Task: estimate the HSEsol result for Nb$_3$NiMo$_4$ in P4/mmm.
Answer: density of states within about 0.2 eV of the Fermi level 0.560 states/eV per atom